Simulation summary

cubic Ga12MnY4 (Im-3m, no. 229)
functional: r2SCAN meta-GGA
formation energy: -0.57 eV per atom

Zr9Mo4Ni (P63/mmc)
functional: r2SCAN meta-GGA
formation energy: -0.13 eV per atom